First-principles data

crystal  symmetry  method  cell volume per atom [A^3/atom]
Bi₄SeS  P3̄m1, No. 164  r2SCAN+rVV10  30.0